Computed values

LaSbP2 (Cm), (010) surface, 7.9 Å film / LAK / electron affinity: 4.3 eV
intermetallic Au2Zn3 (Fdd2, no. 43), (100) slab, 9.2 Å film / HSE (remark: doubtful: it includes the strain energy of another functional's geometry) / γ_surf: 0.7 J m⁻²
hafnium zirconium carbide (HfZr2C3) (I4/mmm, no. 139), (001) slab, 13.9 Å film / LDA / DOS within ~0.2 eV of EF: 0.130 states/eV per atom
zirconium rhodium antimonide (ZrRh8Sb2) (Immm, no. 71) / GGA-PBEsol (remark: without LO-TO splitting) / maximum zone-center phonon frequency (no LO-TO splitting): 227 cm⁻¹
K2NaTa3O9 (P-3m1), Nb substituting for Ta (site 1 of 2), 1 in 6 / DD-RSH-CAM (remark: doubtful: the cells may differ in a second way, such as a distortion that only some of them made, so their differences needn't come from the stated change) / computed largest gap near EF: 4.540 eV / computed gap between the highest occupied and lowest unoccupied levels: 4.540 eV
AlB2-type zirconium diboride (P6/mmm, no. 191), B-site Al (AlB), 1 in 16 / r²SCAN / DOS within ~0.4 eV of EF: 0.106 states/eV per atom
RuCoPbO6 (P312) / CHGNet 0.3.0 (machine-learned potential) (remark: without LO-TO splitting) / maximum zone-center phonon frequency (no LO-TO splitting): 465 cm⁻¹
titanium palladium antimonide (Ti10PdSb5) (C2, no. 5), neutral Pd on the Ti site (PdTi) (6-fold site), 32-atom cell / r2SCAN+D3(BJ)-ATM / DOS within ~0.4 eV of EF: 0.894 states/eV per atom
beta-MgMoO4 (C2/m), Pd substituting for Mo (site 2 of 2), 1 in 4 / BLYP (remark: doubtful: it includes the strain energy of another functional's geometry) / substitution energy E_sub: 11.4 eV
LuScMn2Fe2C4 (C2, no. 5) / GGA-PBEsol / DOS within ~0.4 eV of EF: 0.560 states/eV per atom / mixing enthalpy with respect to F222 LuScMn4C4 and F222 LuScFe4C4: -12.08 meV/atom
MgZn2Se2Te (Cm, no. 8), (010) slab, 8.3 Å film / HSE / computed VBM–CBM gap: 3.1 eV
scandium cobalt silicide (Sc2CoSi2) (P4/mbm, no. 127), (100) slab, 6.1 Å film / GGA-PBEsol / workfunction: 3.5 eV
Au6Zn8Ga (R-3), (10-11) surface, 11.9 Å film / GAM (remark: doubtful: the cells may differ in a second way, such as a distortion that only some of them made, so their differences needn't come from the stated change) / workfunction: 4.4 eV
copper indium aluminum sulfide (Cu2InAlS4) (I-42m, no. 121) / r²SCAN / computed direct gap Eg,dir: 0.915 eV
MgZn2SSe2 (P3m1, no. 156), (11-20) slab, 6.0 Å film / r²SCAN / valence band maximum below the vacuum level: 6.1 eV
Sn4Ge3C (P-43m, no. 215) / GGA-PBEsol / volume: 25 Å3/atom
intermetallic NiAg2Ir4 (Cm, no. 8) / MACE-MPA-0 (machine-learned potential) / G_VRH: 83.33 GPa / Hill-averaged Young's modulus: 222.9 GPa / largest normal-mode wavenumber at the simulation cell's Brillouin-zone center: 188.5 cm⁻¹ / ν (Hill average): 0.338 / aggregate compressional wave velocity VP: 4.479 km s⁻¹ / aggregate shear-wave velocity VS: 2.218 km s⁻¹
PtCl2Br2 (P-1, no. 2) / rVV10 / lattice parameter along the a axis: 3.776 angstrom / b-axis length: 5.633 angstrom / c: 5.816 angstrom
zirconium vanadium oxide (ZrVO4) (C2/m, no. 12), neutral Ar interstitial (Ar_i), 36-atom cell / GGA-PBEsol / total spin moment per cell: 6 μ_B / max. atomic spin moment ms: 0.754 μ_B
RuIr2Co2, (0001) film, about 10 Å thick (on the ordered crystal's own axes) / HSE / net magnetization: 1.3 μB/atom
RbRuF6, (11-20) film, about 8 Å thick, with Cl for the outermost F / GGA-PBEsol / mean NN distance: 2.085 angstrom / thickness t measured between outermost atomic centres: 7.658 angstrom / distance from a substituent to the closest unsubstituted atom of the slab: 2.228 angstrom
magnesium scandium oxide (MgSc2O) (R3m, no. 160), (11-20) slab, 8.0 Å film / v2-sregTM / DOS within ~0.2 eV of EF: 0.928 states/eV per atom
lithium ruthenium oxide (LiRuO3) (P2_1/m, no. 11), (001) slab, 14.2 Å film / GGA-PBEsol / workfunction: 5.8 eV
BaAgF5 (P-1), Cl substituting for F (site 2 of 5), 1 in 20 / mBEEF / computed largest gap near EF: 4.870 eV / computed gap between the highest occupied and lowest unoccupied levels: 1.692 eV
intermetallic HfTiZnGa (I-4m2, no. 119), (100) slab, 4.1 Å film / PBEsol+DMFT / largest paramagnetic-state d-shell local moment at long times: 1.068 μ_B / maximum short-time (τ = 0) d-shell moment: 1.880 μ_B
barium silver silicide (Ba2AgSi) (R3m, no. 160) / MACE-MPA-0 (machine-learned potential) / G_VRH: 9.88 GPa / Hill-averaged Young's modulus: 25.39 GPa / elastic constant C11: 51.02 GPa / elastic constant C12: 13.02 GPa / elastic constant C13: 10.23 GPa / elastic constant C33: 22.30 GPa
tetragonal tungsten trioxide (P4/nmm, no. 129), W-site Ir (IrW), 1 in 8 / HSE / computed gap between the highest occupied and lowest unoccupied levels: 0.702 eV / total spin moment per cell: 3 μ_B / max. atomic spin moment ms: 1.326 μ_B
SnSiGe2 (P-3m1, no. 164), (10-10) slab, 7.1 Å film, hydrogen-capped / HSE / valence band maximum below the vacuum level: 4.8 eV
hafnium zirconium nitride (Hf2Zr2N3) (P-1, no. 2), neutral N-site vacancy (VN) (next to 3 Hf and 3 Zr), 28-atom cell, from the pure elements / BEEF-vdW (remark: doubtful: it includes the strain energy of another functional's geometry) / defect formation enthalpy ΔHf: 3.4 eV
barium tin sulfide (BaSnS3) (Pnma, no. 62) / HSEsol / lowest photon energy hν with α ≥ 10 μm⁻¹: 2.818 eV / optical reflectivity at a wavelength of 589 nm: 25.09 % / refractive index at a wavelength of 589 nm: 3.001 / 589 nm extinction coefficient: 0.130 / refractive index at a wavelength of 193 nm: 2.637 / 193 nm extinction coefficient: 2.520
intermetallic TaW2Mo (Imm2, no. 44), (010) slab, 9.0 Å film / HSE / workfunction: 4.8 eV
β-Ge3N4 (P63/m), Rh substituting for Ge, 1 in 18 / HSE / computed largest gap near EF: 1.714 eV / computed gap between the highest occupied and lowest unoccupied levels: 1.714 eV / total spin moment per cell: 1 μ_B